MACE-MPA-0 (machine-learned potential) gives RuBC (P21/m) (2 + 2 superlattice) an average volume per atom of 8.7 Å³ per atom. DFT-r2SCAN gives MnPtNi₂ (I4̄m2, no. 119) (remark: not the ground state) an average volume per atom of 12.7 Å³ per atom. DFT-PBEsol predicts that Sc₃Hf (P2₁/m, no. 11) has an average volume per atom of 22.9 Å³ per atom. DFT-PBEsol gives VAgAu (Cm) (1 + 1 superlattice) an average volume per atom of 15.7 Å³ per atom. DFT-PBEsol gives MoNi (Pmma, no. 51) an average volume per atom of 12.7 Å³ per atom. DFT-PBEsol gives LuBiO₄ (C2/c, no. 15) an average volume per atom of 12.6 Å³ per atom. DFT-HSE06 predicts that Cd₃MgSe₂S₂ (R3m, no. 160) (2 + 2 superlattice) has an average volume per atom of 26.5 Å³ per atom. PET-MAD-S 1.6 (machine-learned potential) gives SnPbTe₂ (P3̄m1, no. 164) (3 + 3 superlattice) an average volume per atom of 34.3 Å³ per atom.